{"formula": "the reaction CHCCHCCH* → CHCCH* + CHC* on Mo(321)", "xc": "RPBE//rev-vdW-DF2", "remark": "not checked against measurements", "reaction energy at infinite separation of the adsorbed species [eV]": -0.51}
{"formula": "amorphous SiO2 network", "case": "reaction Si-O + H2 → Si-H + H-O of one molecule with one Si-O bond, 3 typical bonds, averaged", "xc": "rev-vdW-DF2 on r²SCAN+rVV10 geometries", "remark": "the same calculation in r2SCAN+rVV10 missed its lab check on reaction energies; a learned potential made the glass", "reaction energy ΔE referenced to the isolated molecule and the bare glass, negative if favorable [eV]": 1.48}
{"formula": "reaction Ru(C6H6)* + O* → Ru(cyclo[CCHCHCHCHCH])* + OH* on Ru(10-15)", "xc": "r²SCAN+rVV10//rev-vdW-DF2", "remark": "this method puts whole depositions too far uphill", "reaction energy at infinite separation of the adsorbed species [eV]": 0.36}
{"formula": "a-Si3N4 surface bearing 4.3 NH2 groups and 4.3 NH groups per nm²", "case": "reaction N-H* + SiMe3(NEt2) → N-SiMe3* + HNEt2 (SiMe3(NEt2) = (diethylamino)trimethylsilane), supercell area of 1.16 nm²", "xc": "rev-vdW-DF2//r²SCAN+rVV10", "remark": "not checked against measurements; its edge-sharing tetrahedra may be unusually reactive; one patch of a glass that a learned potential made; the slab has a lower form", "ΔE, separated reactants → adsorbed products [eV]": -0.86, "ΔE, separated reactants → separated products [eV]": -0.29, "overall reaction energy, separated reactants to separated products (annealed surface) [eV]": -0.45, "byproduct desorption energy, E_des [eV]": 0.57}
{"formula": "the reaction CH2CCH* + O* → CH2CC* + OH* on Cu(111)", "xc": "r²SCAN+rVV10//rev-vdW-DF2", "remark": "not checked against measurements", "reaction energy at infinite separation of the adsorbed species [eV]": -0.25}
{"formula": "the reaction BBB* → B2* + B* on Al/Sc-terminated Al3Sc(111)", "xc": "RPBE//rev-vdW-DF2", "remark": "not checked against measurements; the surface itself rearranges; an adsorbed atom has sunk below the surface", "reaction energy at infinite separation of the adsorbed species [eV]": -0.75}
{"formula": "CHCH2CH2C* → CCH2CH2C* + H* on Ir(211)", "xc": "r²SCAN+rVV10//rev-vdW-DF2", "remark": "not checked against measurements", "reaction energy at infinite separation of the adsorbed species [eV]": -0.64}
{"formula": "SiH3CH2CHCH2* ⟶ SiH2CH2CHCH2* + H* at the Si-terminated (011) facet of PtSi (lattice constants b < a < c)", "xc": "optB88-vdW//rev-vdW-DF2", "remark": "not checked against measurements", "reaction energy at infinite separation of the adsorbed species [eV]": -0.87}